* Ag2HgSnTe2Se2 (100) in C2, monoclinic, top layer half a layer of Ag, then Te: r2SCAN+rVV10 surface energy σ 0.30 J m⁻²
* Mg2AsN3 (110) in Cmc21, orthorhombic, top layer N, then MgAsN: r2SCAN meta-GGA surface energy σ 1.68 J m⁻²
* YNiAl4 (010) in Cmcm, orthorhombic, top layer half a layer of Al, then Al: r2SCAN meta-GGA surface energy σ 1.42 J m⁻²
* A15 Nb3Ir (110), top layer half a layer of Nb, then Nb and Ir: r2SCAN meta-GGA surface energy σ 2.92 J m⁻²